DFT results

At the r2SCAN meta-GGA level, cubic PtSrO3 (space group No. 221) shows a bulk modulus B0 of 173 GPa.